First-principles data

A Zn atom (neighbours O at 1.87, 1.89 and 1.90 Å; nearest metal In at 2.99 Å; 2.36 Å from the defect) at an O vacancy holding one H (charge 0; as H on metal; the missing O was bonded to 2 In and 1 Zn; nearest metals In at 1.9 Å, In at 2.2 Å, Zn at 2.4 Å, Ga at 3.4 Å and Ga at 3.6 Å) in amorphous InGaZnO4 was studied in LAK on r2SCAN geometries (remark: not checked against measurements; a learned potential made the glass; it may ionize in a larger cell; the isotropic part lacks core polarization; this form is never the stable one in HSE06), where its contact hyperfine coupling to the Zn-67 nucleus equals 48.9 MHz, its zinc-67 principal hyperfine parameter A of smallest magnitude equals 42.0 MHz, its principal ⁶⁷Zn hyperfine coupling constant of intermediate magnitude equals 45.1 MHz and its principal ⁶⁷Zn HFCC (largest in magnitude) equals 59.7 MHz.